{"formula": "Y8S7 (yttrium sulfide)", "sg": "Fm-3m, no. 225", "xc": "DFT (r2SCAN)", "reflectivity at 450 nm [%]": 48, "reflectivity at 550 nm [%]": 61, "reflectivity at 633 nm [%]": 68, "reflectivity at 650 nm [%]": 69}
{"formula": "intermetallic HfRu2Al10", "sg": "Cmcm, no. 63", "xc": "DFT (r2SCAN)", "reflectivity at 450 nm [%]": 54, "reflectivity at 550 nm [%]": 54, "reflectivity at 633 nm [%]": 55, "reflectivity at 650 nm [%]": 55}
{"formula": "intermetallic CaAg2Sn", "sg": "Pmmn, no. 59", "xc": "DFT (r2SCAN)", "reflectivity at 450 nm [%]": 62, "reflectivity at 550 nm [%]": 64, "reflectivity at 633 nm [%]": 66, "reflectivity at 650 nm [%]": 66}
{"formula": "RaNb5O8 (radium niobium oxide)", "sg": "P4/m, no. 83", "xc": "DFT (r2SCAN)", "reflectivity at 450 nm [%]": 37, "reflectivity at 550 nm [%]": 38, "reflectivity at 633 nm [%]": 39, "reflectivity at 650 nm [%]": 38}
{"formula": "La2AlSi3 (lanthanum aluminum silicide)", "sg": "Imm2, no. 44", "xc": "DFT (r2SCAN)", "reflectivity at 450 nm [%]": 44, "reflectivity at 550 nm [%]": 49, "reflectivity at 633 nm [%]": 52, "reflectivity at 650 nm [%]": 53}
{"formula": "intermetallic W3NiRh4", "sg": "I4/mmm, no. 139", "xc": "DFT (r2SCAN)", "reflectivity at 450 nm [%]": 63, "reflectivity at 550 nm [%]": 64, "reflectivity at 633 nm [%]": 63, "reflectivity at 650 nm [%]": 63}
{"formula": "Sr2Al3Si", "sg": "R-3m", "xc": "DFT (r2SCAN)", "reflectivity at 450 nm [%]": 55, "reflectivity at 550 nm [%]": 60, "reflectivity at 633 nm [%]": 63, "reflectivity at 650 nm [%]": 64}
{"formula": "Ta3Nb3B4", "sg": "Amm2", "xc": "DFT (r2SCAN)", "reflectivity at 450 nm [%]": 52, "reflectivity at 550 nm [%]": 51, "reflectivity at 633 nm [%]": 54, "reflectivity at 650 nm [%]": 54}
{"formula": "Mg3IrAl3Ge2", "sg": "P-62m", "xc": "DFT (r2SCAN)", "reflectivity at 450 nm [%]": 47, "reflectivity at 550 nm [%]": 53, "reflectivity at 633 nm [%]": 46, "reflectivity at 650 nm [%]": 45}
{"formula": "Co8Si (cobalt silicide)", "sg": "I4/mmm, no. 139", "xc": "DFT (r2SCAN)", "reflectivity at 450 nm [%]": 60, "reflectivity at 550 nm [%]": 65, "reflectivity at 633 nm [%]": 66, "reflectivity at 650 nm [%]": 66}
{"formula": "SrPdSi2 (strontium palladium silicide)", "sg": "Cmcm, no. 63", "xc": "DFT (r2SCAN)", "reflectivity at 450 nm [%]": 35, "reflectivity at 550 nm [%]": 39, "reflectivity at 633 nm [%]": 49, "reflectivity at 650 nm [%]": 50}
{"formula": "Y3IrPt2In2Sn", "sg": "Amm2, no. 38", "xc": "DFT (r2SCAN)", "reflectivity at 450 nm [%]": 50, "reflectivity at 550 nm [%]": 47, "reflectivity at 633 nm [%]": 45, "reflectivity at 650 nm [%]": 43}